crystal; case; method; remark; result
gaseous NiCl2(NMe3); name: dichloro(trimethylamine)nickel; binary-encounter-Bethe (BEB) theory on G0W0 levels//ωB97X-D3(BJ); not checked against measurements; "maximum total electron-impact ionization cross section 20.6 Å²; position of the maximum in the electron ionisation cross-section 81 eV"
gaseous SnHF2; name: difluorohydridotin; binary-encounter-Bethe (BEB) theory on G0W0 levels//ωB97X-D3(BJ); this method missed its lab check; maximum total electron-impact ionization cross section 6.26 Å²
gaseous GeEtCl3; name: trichloro(ethyl)germane; binary-encounter-Bethe (BEB) theory on G0W0 levels//ωB97X-D3(BJ); this method missed its lab check; maximum total electron-impact ionization cross section 18.9 Å²
gaseous InEt2(hmds); name: (bis(trimethylsilyl)amido)diethylindium (INCA-1); binary-encounter-Bethe (BEB) theory on Hartree-Fock orbitals with an ωB97M-V threshold; this method missed its lab check; maximum total electron-impact ionization cross section 40.3 Å²
gaseous Ca(OH); name: hydroxocalcium; binary-encounter-Bethe (BEB) theory on Hartree-Fock orbitals with an ωB97M-V threshold; this method missed its lab check; maximum total electron-impact ionization cross section 6.70 Å²
gaseous Fe(C4H6)(CO)2; name: (butadiene)dicarbonyliron; binary-encounter-Bethe (BEB) theory on G0W0 levels//ωB97X-D3(BJ); "not checked against measurements; a ground state's spin is unsure"; "maximum total electron-impact ionization cross section 20.7 Å²; position of the maximum in the electron ionisation cross-section 85 eV"
gaseous PH2; name: phosphorus dihydride; binary-encounter-Bethe (BEB) theory on G0W0 levels//ωB97X-D3(BJ); this method missed its lab check; maximum total electron-impact ionization cross section 4.76 Å²
gaseous ZnMe2(NH3); name: amminedimethylzinc; binary-encounter-Bethe (BEB) theory on G0W0 levels//ωB97X-D3(BJ); this method missed its lab check; maximum total electron-impact ionization cross section 13.4 Å²
gaseous TeOBr; name: bromooxotellurium; binary-encounter-Bethe (BEB) theory on Hartree-Fock orbitals with an ωB97M-V threshold; this method missed its lab check; maximum total electron-impact ionization cross section 9.40 Å²
gaseous Ru(acac)(CO)2; name: (acetylacetonato)dicarbonylruthenium; binary-encounter-Bethe (BEB) theory on G0W0 levels//ωB97X-D3(BJ); not checked against measurements; "maximum total electron-impact ionization cross section 28.0 Å²; position of the maximum in the electron ionisation cross-section 82 eV"
gaseous Rh(allyl); name: (allyl)rhodium; binary-encounter-Bethe (BEB) theory on G0W0 levels//ωB97X-D3(BJ); not checked against measurements; "maximum total electron-impact ionization cross section 17.5 Å²; position of the maximum in the electron ionisation cross-section 68 eV"
gaseous Al(NEt2)3; name: tris(diethylamido)aluminium; binary-encounter-Bethe (BEB) theory on Hartree-Fock orbitals with an ωB97M-V threshold; this method missed its lab check; maximum total electron-impact ionization cross section 41.2 Å²
gaseous Al(SiCl3)Cl2; name: dichloro(trichlorosilyl)aluminium; binary-encounter-Bethe (BEB) theory on G0W0 levels//ωB97X-D3(BJ); this method missed its lab check; maximum total electron-impact ionization cross section 22.0 Å²
gaseous SnMe2I2; name: diiododimethyltin; binary-encounter-Bethe (BEB) theory on Hartree-Fock orbitals with an ωB97M-V threshold; this method missed its lab check; maximum total electron-impact ionization cross section 19.9 Å²
gaseous W(OH)3; name: trihydroxotungsten; binary-encounter-Bethe (BEB) theory on G0W0 levels//ωB97X-D3(BJ); "not checked against measurements; a ground state's spin is unsure"; "maximum total electron-impact ionization cross section 12.2 Å²; position of the maximum in the electron ionisation cross-section 81 eV"
gaseous SeMe(OSiMe3); name: methyl(trimethylsiloxo)selenium; binary-encounter-Bethe (BEB) theory on Hartree-Fock orbitals with an ωB97M-V threshold; this method missed its lab check; maximum total electron-impact ionization cross section 19.8 Å²